First-principles data

Task: estimate the SCAN result for Mg3ZnSe4 in P-6m2 (remark: doubtful: it includes the strain energy of another functional's geometry).
Answer: ΔE$_{f}$ -1.17 eV per atom

Q: What does PBEsol give for NaSbTe$_{2}$ in No. 123?
A: The ΔE$_{f}$ is -0.34 eV per atom.

Q: What does SevenNet-0 (machine-learned potential) give for Co2NiCu2 in Immm?
A: The ΔE$_{f}$ is 0.08 eV per atom.

Task: estimate the PET-OMAD-S (machine-learned potential) result for SnSi$_{5}$Ge$_{6}$ in No. 25.
Answer: ΔE$_{f}$ 0.03 eV per atom

Q: What does SevenNet-l3i5 (machine-learned potential) give for Zn2SSe in R3m?
A: The ΔE$_{f}$ is -0.76 eV per atom.

Task: estimate the PET-OMat-S (machine-learned potential) result for 1T-LiTiS2 in P-3m1.
Answer: ΔE$_{f}$ -1.44 eV per atom

Task: estimate the PBE result for Ba2BiIrO6 in Fm-3m.
Answer: ΔE$_{f}$ -1.71 eV per atom

Q: What does PBEsol give for AlVC$_{2}$ in No. 156?
A: The ΔE$_{f}$ is 0.15 eV per atom.

Q: What does rev-vdW-DF2 give for WRuP2Br2 in P-6m2?
A: The ΔE$_{f}$ is 0.17 eV per atom.

Task: estimate the LDA result for calcium disulphide (CaS$_{2}$) in No. 139 (remark: doubtful: it includes the strain energy of another functional's geometry).
Answer: ΔE$_{f}$ -1.38 eV per atom

Task: estimate the PBEsol result for Ti$_{4}$WC$_{5}$ in No. 166.
Answer: ΔE$_{f}$ -0.76 eV per atom

Q: What does PBEsol give for CuCd2Zn5O8 in P3m1?
A: The ΔE$_{f}$ is -1.18 eV per atom.

Q: What does r2SCAN give for Ta$_{2}$RuN$_{3}$ in No. 189?
A: The ΔE$_{f}$ is -0.88 eV per atom.

Task: estimate the r2SCAN result for CSnO$_{4}$ in No. 4 (remark: doubtful: it includes the strain energy of another functional's geometry).
Answer: ΔE$_{f}$ -1.31 eV per atom

Q: What does PET-OMat-S (machine-learned potential) give for Sc$_{3}$Al$_{5}$N$_{8}$ in No. 8?
A: The ΔE$_{f}$ is -1.48 eV per atom.

Q: What does r2SCAN give for Hf$_{3}$ZrN$_{4}$ in No. 44?
A: The ΔE$_{f}$ is -1.96 eV per atom.